When CoNiHf₃Si₄ (Cm) is calculated with r2SCAN meta-GGA, the average nearest-neighbor distance at the 3-coordinate Ni site is 2.239 Å.